Computed values

The reaction Si-N + H2S → Si-SH + H-N of one molecule with one Si-N bond in amorphous-phase Si2N2O (at one 1.75 Å bond picked as typical, with the attacked Si bonded to 1 O and 3 N, and the leaving N to 3 Si at angles of 87° and 134° to the bond, in the product) was studied in r²SCAN+rVV10 (remark: a learned potential made the glass; the attacked bond doesn't fully break), where its Si–N distance for the scissile bond (attacked to departing atom) equals 1.93 Å, its d(Si–S) between the attacked atom and the S from the molecule equals 2.20 Å, its S(molecule)–H(transferred) distance equals 2.86 Å and its N(leaving)–H(transferred) distance equals 1.04 Å.
Within r²SCAN+rVV10, the reaction Si-N + HCl → Si-Cl + H-N of one molecule with one Si-N bond in SiN:H (Si-rich, amorphous, H content 13 at.%, model Si52N56H16) (at one 1.75 Å bond picked as typical, with the attacked Si bonded to 1 H and 3 N, and the leaving N to 3 Si at angles of 108° and 133° to the bond, with the molecule beside it, before it reacts) (remark: the glass is a bond-switching model) is found to have a Si–N distance for the scissile bond (attacked to departing atom) of 1.75 Å, a d(Si–Cl) between the attacked atom and the Cl from the molecule of 3.42 Å, a Cl(molecule)–H(transferred) distance of 1.29 Å and a N(leaving)–H(transferred) distance of 2.90 Å.